1. Sc₅Fe in C2/m: r2SCAN lattice parameter a 11.14 angstrom, cell parameter along the b axis 3.248 angstrom, unit-cell parameter c 7.729 angstrom, density 3.592 g/cm³, ⟨d_NN⟩ 2.760 angstrom, cell angle beta (conventional cell) 112.0 deg